First-principles data

## TiN (space group F-43m)
MEAM (force field) results
energy relative to the rocksalt structure: 1752 meV/atom

## BaO (space group P63/mmc), started as wurtzite
rigid-ion Morse (force field) results
energy relative to the rocksalt structure: 194.0 meV/atom

## CsCl-type SrTe (space group Pm-3m)
PBEsol results
energy relative to the rocksalt structure: 210.5 meV/atom

## CsCl-type rubidium iodide
r2SCAN results
energy relative to the rocksalt structure: 27.53 meV/atom

## MgO (space group R-3m)
PET-MAD-S 1.6 (machine-learned potential) results
energy relative to the rocksalt structure: 64.86 meV/atom

## RbCl (space group R3m)
LDA results
energy relative to the rocksalt structure: 22.55 meV/atom

## SnTe (space group R3m)
MS2 results
energy relative to the rocksalt structure: 0.00 meV/atom